First-principles data

With r²SCAN ΔSCF on r²SCAN+rVV10 geometries, we obtain for a surface Ru atom (bonded to 2 O and 9 Ru, and to Ti of the adsorbate; 1.3 Å below the adsorbate-free surface's top heavy atom) beside reacted TiCl4 (split into Cl3Ti (on O and Ru) and Cl (on Ru)) on (2×2)-O_hcp/Ru(0001) at θ_O = 0.25 (0.99 nm⁻² coverage) (remark: its lab check passed, but had no case like this; other products may be lower) a Ru 3d5/2 core-electron binding energy (CEBE) from EF on a scale anchored to one measured line of 279.91 eV, a Ru 3d5/2 binding energy shift relative to the substrate peak of -0.08 eV, a Ru 3d5/2 XPS shift due to initial-state effects, measured from the substrate's own peak of -0.03 eV and a final-state contribution to the Ru 3d5/2 core-level shift relative to the substrate peak of -0.05 eV.